Simulation summary

| crystal | space group | case | theory | remark | result |
|---|---|---|---|---|---|
| 3C-silicon carbide | F4̄3m, cubic | Ta_C defect, best-case growth conditions for incorporation, μ_Ta = -0.98 eV and μ_C = -0.39 eV with the elemental standard states as zero | r2SCAN with HSE06 band edges | not converged with the cell's size; not checked against measurements | formation energy E_f of the defect with charge +2 for a Fermi level at the top of the valence band 6.66 eV; formation energy E_f of the defect with charge +1 for a Fermi level at the top of the valence band 7.57 eV; midgap formation energy 8.68 eV |
| Cr(CO)₆ adsorbed on the clean Rh(111) surface | - | coverage 1.01 per nm², reacted: split into CrC4O4 (on Rh) and 2 × CO (on Rh), 2 Cr-C bonds opened | vdW-DF2 | the same calculation in r2SCAN+rVV10 missed its lab check; other products may be lower | adsorption energy with surface reaction, referenced to the gas-phase molecule (exothermic negative) -2.11 eV |
| conversion of adsorbed MoO₂I₂ and adsorbed hydrogen into adsorbed MoO₂I and adsorbed HI on Mo(321) | - | - | harmonic transition-state theory on rev-vdW-DF2 | this method missed its lab check on barriers; only an estimate, as no saddle converged | 200 °C forward rate constant per site at unit coverages, log10(k/s⁻¹) -10.9; 300 °C forward rate constant per site at unit coverages, log10(k/s⁻¹) -6.6; 400 °C forward rate constant per site at unit coverages, log10(k/s⁻¹) -3.5 |
| monoclinic zirconia | - | V_O defect, 3-fold Zr-coordinated O site, mean distance 2.09 Å, total magnetic moment 1 μB for q = +1 and 0 μB for q = 0, metastable configuration for q = 0 | DD-r2SCAN + one-dimensional multiphonon theory with HSE06 coupling | other routes probably dominate; such values missed their lab check badly, and real capture can be far faster | direct multiphonon electron capture cross-section at 300 K, charge state +1 1e-15 cm² |
| wurtzite Al₀.₆₇Sc₀.₃₃N containing 16.7 at.% gallium relative to total cations | - | (0001) film, +2% biaxial strain, one Al₂₄Sc₁₆Ga₈N₄₈ SQS, lowest-barrier unconstrained switching path found, 48 f.u. | r2SCAN meta-GGA | not checked against measurements | polarization reversal barrier 61.3 meV per formula unit |
| the gas-phase dissociation Mg(CF3)Cl⁺ → MgCl + CF3⁺ | - | - | ωB97M-V//ωB97X-D3(BJ) | not checked against measurements | ΔE_diss(0 K) 1.82 eV |
| tetragonal (P42/nmc) HfO2 with Y on 12.5% of the cation sites and compensating vacancies on 3.12% of the O sites, with the dopants clustered on neighbouring sites | - | no applied stress or strain, modeled with a Hf₂₈Y₄O₆₂ cell | r2SCAN+rVV10 | the cell is held, and may deform if free | effective polar phonon frequency 183 cm-1 |
| amorphous InGaZnO4 of low density (5.24 g/cm³) | - | O atom (bonded to 2 Ga and 1 Zn; 2.46 Å from the defect) at an O vacancy (charge +2; the missing O was bonded to 1 In and 2 Zn; nearest metals Zn at 2.2 Å, In at 2.4 Å, Zn at 3.0 Å, Ga at 3.1 Å and Ga at 3.2 Å) | r2SCAN meta-GGA | such values missed their lab check; a learned potential made the glass | ¹⁷O quadrupolar coupling constant C_Q 4.11 MHz; EFG asymmetry parameter η 0.86 |
| NH₂/NH-terminated amorphous Si₃N₄ (4.3 NH₂/nm², 4.3 NH/nm²) | - | reaction [C2H3O2]* + Mo(NtBu)2(NMe2)2 → NMe2* + [C2H3O2]Mo(NtBu)2(NMe2) (Mo(NtBu)2(NMe2)2 = bis(tert-butylimido)bis(dimethylamido)molybdenum) at a full inhibitor layer of acetic acid (bound by AcOH + NH2* → C2H3O2* + NH3; 4.3 per nm²), less one molecule per cell,, supercell area 1.16 nm², p_gas = 10 Pa | transition-state theory on optB88-vdW//r2SCAN+rVV10 | not checked against measurements; an unconfirmed saddle; its edge-sharing tetrahedra may be unusually reactive; one patch of a glass that a learned potential made; the slab has a lower form; with estimated vibrations | log10 of the site-normalized net reaction rate in s⁻¹ at 150 °C, with competing channels neglected -21.0; log10 of the site-normalized net reaction rate in s⁻¹ at 250 °C, with competing channels neglected -18.3; log10 of the site-normalized net reaction rate in s⁻¹ at 350 °C, with competing channels neglected -16.4 |
| tantalum carbide (TaC) | Fm3̄m, cubic | W_Ta defect, element-rich limits at μ_i = μ_i(pure element) or where a vacancy formation energy reaches zero, other compounds neglected | r2SCAN meta-GGA | not checked against measurements | W impurity formation energy in the Ta-rich limit, referenced to bulk W 1.09 eV; W impurity formation energy in the C-rich limit, referenced to bulk W 0.46 eV |
| amorphous SiBCN with 8% H (modelled as Si28B24N54C8H10) | - | reaction B-N + NH3 → B-NH2 + H-N of one molecule with one B-N bond, at one 1.45 Å bond picked as typical, with the attacked B bonded to 2 N and 1 C, and the leaving N to 1 B and 2 Si at angles of 104° and 116° to the bond | r2SCAN on r2SCAN+rVV10 geometries | not checked against measurements; the glass is a bond-switching model; other bonds change too; this glass's gap and easiest reactions may be those of defects | pre-reactive complex energy relative to the separated reactants (free molecule and empty glass) -1.02 eV |
| Hf₀.₇₅Zr₀.₂₅O₂:Sr (Pca2₁, 6.25% cation-site substitution, 3.12% of O sites vacant for charge balance) | - | cell and ions relaxed to zero stress, single Hf₂₃Zr₇Sr₂O₆₂ SQS cell, single-domain state, 1 along the long axis, 3 along P measured from the fluorite phase | r2SCAN meta-GGA | not checked against measurements | piezoelectric coefficient d33 -1.8 pm/V; piezoelectric coefficient d31 -2.4 pm/V; piezoelectric coefficient d32 -3.3 pm/V; piezoelectric coefficient d15 -4.7 pm/V; piezoelectric coefficient d24 5.5 pm/V; d33,f (clamped film, along c) -3.61 pm/V |